Computed values

SevenNet-l3i5 (machine-learned potential) predicts that Au4BaLa2Sn4Sr (No. 12) has a bulk modulus B_0 of 52 GPa.
LDA predicts that CdS4Sn3 (No. 123) has an average volume per atom of 22.2 A^3/atom.
PBEsol predicts that Cd2PbSe4Zn (No. 6) has a computed energy band gap of 0.69 eV.
LDA gives Bi4SSe3Te2 (No. 160) (remark: doubtful: it includes the strain energy of another functional's geometry) a ΔE_f of -0.33 eV per atom.
r2SCAN predicts that BiI6KSr (No. 149) (remark: doubtful) has an electron effective mass of 1.14 m0.
HSE06 predicts that BeSe2Zn (No. 26) has a lowest ω_opt(Γ) (< 0 if imaginary) of 64.09 cm^-1.
LDA gives CHfNTi (No. 160) (with the lattice vectors of VTiCN) a DOS near E_F (about ±0.2 eV) of 0.255 states/eV per atom and a Fermi-surface average of v_F of 7.569 10⁵ m/s.
r²SCAN+D3(BJ)-ATM gives F6Fr2Hf (No. 164) an average volume per atom of 20.3 A^3/atom.
r2SCAN predicts that Cl7RbSc2 (No. 65) (under biaxial strain of +1.5% in the (001) plane) has a unit-cell parameter a of 8.195 angstrom, a cell parameter along the b axis of 13.32 angstrom, a c-axis lattice parameter of 4.969 angstrom, a density of 2.593 g/cc, a mean NN distance of 2.659 angstrom and a shortest Rb–neighbor distance in the first coordination shell of 3.496 angstrom.
r2SCAN predicts that Hf2RhNiCu2Al2 (P-4m2) has a phonon-limited in-plane resistivity ρ_ab at room temperature of 54.74 μΩ cm, a phonon-limited resistivity along the c axis at room temperature of 48.35 μΩ cm, an electron-phonon mass enhancement parameter λ of 0.687 and an electron MFP at room temperature of 2.990 nm.
PBEsol predicts that N3TaTiV (No. 143) has a computed energy band gap of 0.00 eV.
r2SCAN gives AgAl2Pt2Ru (No. 115) a density of 10.33 g/cc, a mean NN distance of 2.551 angstrom, a unit-cell parameter a of 4.137 angstrom, a c-axis lattice parameter of 6.134 angstrom and an avg. NN distance at the Ag site (4 neighbors) of 2.657 angstrom.
PET-OMAD-S (machine-learned potential) predicts that Al4AsSb3 (No. 166) has a G_VRH of 28.60 GPa, a VRH-averaged elastic modulus E of 74.97 GPa, a stiffness matrix element C11 of 102.8 GPa, a stiffness matrix element C12 of 40.42 GPa, a stiffness matrix element C13 of 52.07 GPa and a stiffness matrix element C33 of 99.17 GPa.
HSE06 predicts that LaCu2GeSi (I4mm) (remark: without LO-TO splitting) has a maximum zone-center phonon frequency (no LO-TO splitting) of 318 cm^-1.
r2SCAN predicts that silver selenogallate (No. 156) has a DOS near E_F (about ±0.2 eV) of 0.165 states/eV per atom and a Fermi-surface average of v_F of 2.292 10⁵ m/s.
MVS predicts that NbPt2S2Se4 (P3m1) has a DOS near E_F (about ±0.2 eV) of 0.299 states/eV per atom.